{"formula": "Lu-Au-Zn compound LuAu2Zn", "sg": "Fm-3m", "xc": "r2SCAN", "bulk modulus [GPa]": 111}
{"formula": "lanthanum iridium germanide LaIrGe", "sg": "Pnma", "case": "NSP calculation", "xc": "r2SCAN", "bulk modulus [GPa]": 112}
{"formula": "SiP2", "sg": "Pmc21", "experiment": "SiP2 (phase not stated): bulk modulus = 128.4 GPa (298 K)", "xc": "r2SCAN+rVV10", "bulk modulus [GPa]": 30}
{"formula": "terbium nickel hydride TbNiH3", "sg": "Cmcm", "xc": "PBE", "bulk modulus [GPa]": 99}